rhombohedral ZrYP₂(10-10) surface (No. 166), 5.5 Å thick layer by r2SCAN+D3(BJ) => DOS near E_F (about ±0.2 eV) 0.750 states/eV per atom
orthorhombic InMgBr₃(001) surface (No. 62), 15.1 Å thick layer by DFT-LDA => computed smallest valence-to-conduction band gap at the same k-point 2.333 eV
monoclinic Ga₄AlNP₄ (No. 8) by PET-MAD-S 1.6 (machine-learned potential) => VRH shear modulus G 57.89 GPa, isotropic Young's modulus in the Voigt–Reuss–Hill (VRH) scheme 143.2 GPa, maximum zone-centre vibrational frequency of the computational cell 637.4 cm-1, formation energy referenced to the Imm2 phases of Ga₅NP₄ and Al₅NP₄ -12.57 meV per atom, ν_H 0.237, Vickers hardness H_V from an empirical formula 8.741 GPa
La2RhCo3As4 (C222), Ru substituting for Co (5-fold site), 1 in 9 by r2SCAN meta-GGA => DOS near E_F (about ±0.4 eV) 0.568 states/eV per atom, electron spin polarization in an energy window around E_F -2.00 %, net spin magnetisation per cell 3.893 μB, maximum atom-resolved spin moment 1.444 μB
orthorhombic Ta₂O₅ (ditantalum pentoxide) (No. 59), substitutional Zr on the Ta site, Zr doping level: 25% by r2SCAN meta-GGA => net spin magnetisation per cell 1 μB, maximum atom-resolved spin moment 0.252 μB
cubic AlPd (No. 198), substitutional W on the Pd site, substitution level 1/16 by r2SCAN meta-GGA => lattice parameter a 4.879 Å, average bond length at the dopant site (13 nearest neighbors) 2.808 Å, volume change per atom 0.894 %
TiNbSb (P4/nmm), (001) surface, 17.6 Å film by PET-OMat-S (machine-learned potential) => surface energy per unit area 2.45 J/m²
trigonal Zr₄CN₃ (No. 164) by r2SCAN+D3(BJ)-ATM => mean atomic volume 12.2 A^3/atom